DFT results

Gd3O4Cl in Cmcm by r2SCAN meta-GGA -> average volume of gadolinium atoms by Bader partitioning 15.8 Å3, average volume of oxygen atoms by Bader partitioning 15.7 Å3, average volume of chlorine atoms by Bader partitioning 31.8 Å3
VS2 (vanadium sulfide) in P6_3mc by r²SCAN+rVV10 -> average volume of vanadium atoms by Bader partitioning 8.6 Å3, average volume of sulfur atoms by Bader partitioning 22.5 Å3